Simulation summary

Calculations on TiTaW<sub>6</sub> [P4/mmm] with DFT (r2SCAN) yield a mean Bader basin volume (Ti) of 9.5 Å³, a mean Bader basin volume (Ta) of 13.9 Å³ and a mean Bader basin volume (W) of 17.5 Å³. Calculations on MgAlF<sub>5</sub> [C2/c] with DFT (r2SCAN) yield an energy above hull of 38 meV/atom, a cohesive energy of 5.20 eV/atom and a density of 3.17 g/cm³. With r2SCAN+rVV10, we obtain for RbTl<sub>5</sub>Cl<sub>6</sub> [C2/m] an elastic constant (C46) of 9.9 GPa. With r2SCAN+rVV10, we obtain for Sr<sub>2</sub>GaSiP [P2<sub>1</sub>/m] a bulk over shear modulus of 1.72, a longitudinal sound speed of 4.49 km/s, a transverse sound speed of 2.57 km/s, a mean sound speed of 2.86 km/s, a Debye temperature of 281 K and a minimum lattice thermal conductivity of 0.58 W/(m K). Calculations on K2Ba(NO2)4 [C2/m] with DFT (r2SCAN) yield an electrons per atom (filled shells, O 2p) of 4.5 and a band centre from the valence band top (filled shells, O 2p) of -3.92 eV. Calculations on Ta<sub>2</sub>Cr<sub>3</sub>Si [P6<sub>3</sub>/mmc] with DFT (r2SCAN) yield a computed band gap with spin-orbit coupling of 0.00 eV. Calculations on La<sub>4</sub>Sb<sub>2</sub>AsS [P2/m] with r2SCAN+rVV10 (remark: metallic, and in good metals electrons carry most of the heat) yield a bulk over shear modulus of 1.73, a longitudinal sound speed of 4.40 km/s, a transverse sound speed of 2.51 km/s, a mean sound speed of 2.79 km/s, a Debye temperature of 265 K and a minimum lattice thermal conductivity of 0.53 W/(m K). Calculations on Ag3RuF7 [Cm] with DFT (r2SCAN) yield a mean Bader basin volume (Ag) of 18.7 Å³, a mean Bader basin volume (Ru) of 10.8 Å³ and a mean Bader basin volume (F) of 12.1 Å³. Calculations on Cs<sub>3</sub>AgCo<sub>2</sub>Br<sub>8</sub> [P-3m1] with hybrid DFT (HSE06) yield a sizes of the largest moments within atomic spheres (Co) of 2.59 μB. Calculations on Ba<sub>2</sub>YPuO<sub>6</sub> [I4/m] with r2SCAN+U yield a mean Bader basin volume (Ba) of 23.8 Å³, a mean Bader basin volume (Y) of 12.1 Å³, a mean Bader basin volume (Pu) of 14.3 Å³ and a mean Bader basin volume (O) of 14.8 Å³. With r2SCAN+U+rVV10, we obtain for Mn(H2PO4)2·2H2O [P21/c] a nearest neighbours (H–O) of 0.99 Å, a nearest neighbours (P–O) of 1.51 Å and a nearest neighbours (Mn–O) of 2.16 Å. Calculations on Ti<sub>4</sub>TaCo<sub>5</sub> [P4/mmm] with DFT (r2SCAN) yield a states at the Fermi level of 0.61 per eV per atom.